Calculated properties

| crystal | case | functional | remark | result |
|---|---|---|---|---|
| a Ga vacancy near the interface of pseudomorphic Al0.5Ga0.5N on GaN(0001) | 6.2 Å into the GaN from interface 1, the Ga face, (0001), of GaN against Al0.5Ga0.5N, at a site bonded to 4 N | DFT-HSE06 | one site in one model; a metastable level; a broken-symmetry spin state; this method missed its lab check | (+1/0) charge transition level above the VBM of GaN 0.70 eV; CTL (+1/0) depth below the GaN CBM 2.51 eV; (+1/0) charge transition level above the VBM of Al<sub>0.5</sub>Ga<sub>0.5</sub>N 1.17 eV; CTL (+1/0) depth below the Al<sub>0.5</sub>Ga<sub>0.5</sub>N CBM 2.97 eV |
| α-Ga<sub>2</sub>O<sub>3</sub> (R-3c) with Ce/(Ce+Ga) = 6.25% (2.6×10²¹ cm⁻³) | periodic array of neutral dopants, at the undoped r2SCAN lattice, no spin-orbit coupling | LAK on r2SCAN geometries | not checked against measurements; dopant states pin the Fermi level, so the carrier count is an estimate | mean energy of the lowest majority-spin Ce f level in the conduction band (above the valence band edge) 4.33 eV; bottom of the lowest majority-spin Ce f level in the conduction band (above the valence band edge) 4.27 eV; top of the lowest majority-spin Ce f level in the conduction band (above the valence band edge) 4.34 eV; filling of the lowest majority-spin Ce f level in the conduction band 94 %; share on Ce of the lowest majority-spin Ce f level in the conduction band 97 % |